rev-vdW-DF2//r2SCAN+rVV10 predicts that the reaction [CH3O3S]* + HfCp(NMe2)3 → NMe2* + [CH3O3S]Hf(C5H5)(NMe2)2 (HfCp(NMe2)3 = (cyclopentadienyl)tris(dimethylamido)hafnium) at a full inhibitor layer of methanesulfonic acid (bound by MeSO3H + OH* → CH3SO3* + H2O; 3.4 per nm²) on amorphous SiO$_{2}$ with 4.1 OH/nm² (1.45 nm² of surface per supercell) (remark: not checked against measurements; an unconfirmed saddle; one patch of a glass that a learned potential made; the slab has a lower form) has a transition-state energy (relative to the separated reactants) of 0.75 eV and an activation barrier (from the adsorbed state) of 1.43 eV.
r2SCAN gives a Ta substitutional on Ru in RuAl [Pm$\bar{3}$m, #221] a Bader charge of Ta of 0.79 e, a magnetic moment of Ta of 0.0 μB, a relaxation volume of 7.1 Å³, a shortest Ta-Al distance of 2.77 Å and a shortest Ta-Ru distance of 2.82 Å.
HSE06 on r2SCAN geometries predicts that Li_i in amorphous Zr$_{2}$Al$_{2}$O$_{7}$ (charge: +1, configurational average over supercells) (remark: not checked against measurements; a learned potential made the glass) has a barrier to migrate 10 Å from its lowest site of 2.06 eV.
DD-RSH-CAM + a hydrogenic model with r2SCAN's band mass predicts that C on Zn's site in wurtzite ZnO [P63mc] (remark: the host's gap may be too wide) has a transition level above valence band (+2/+1) of 3.81 eV, a transition level below conduction band (+2/+1) of 0.13 eV, a transition level above valence band (+1/0) of 3.91 eV and a transition level below conduction band (+1/0) of 0.03 eV.
r2SCAN gives RhTe [P63/mmc] (r2SCAN structure) a product ρλ of resistivity and mean free path (constant mean free path, along a) of 12.3 ×10⁻¹⁶ Ω m², a product ρλ of resistivity and mean free path (constant mean free path, along c) of 7.85 ×10⁻¹⁶ Ω m² and a product ρλ of resistivity and mean free path (constant mean free path, from the conductivity's mean over directions) of 10.3 ×10⁻¹⁶ Ω m².
HSE06 on r2SCAN+rVV10 geometries gives polar orthorhombic HfO$_{2}$ with Ce substituting for 12.5% of the cations ((001) film, +2% biaxial strain, one Hf$_{28}$Ce$_{4}$O$_{64}$ SQS) (remark: not checked against measurements) a calculated band gap (counting any defect levels) of 3.7 eV.
r2SCAN+rVV10//rev-vdW-DF2 gives surface decomposition of AlH(CH$_{3}$)$_{2}$* to Al(CH$_{3}$)$_{2}$* + H* on the Al termination of θ-CuAl$_{2}$(001) (remark: this method puts whole depositions too far uphill) a reaction energy (each species adsorbed separately) of 0.43 eV.
HSE06 ΔSCF on r2SCAN+rVV10 geometries gives an Al atom (in C4H10AlO; bonded to O and C, and to Si of the surface) of the adsorbed product of the step Si-H* + AlMe2(OiPr) → Si-AlMe(OiPr)* + CH4 on 2×1-reconstructed Si(100) slab with both atoms of every dimer singly H-terminated (coverage 0.85 × 10¹⁴ cm⁻²) (remark: not checked against measurements; the product may have lower forms) a core-level Al 2p3/2 binding-energy shift (relative to Al bonded to O and 2 C in gaseous AlMe2(OiPr)) of -1.26 eV.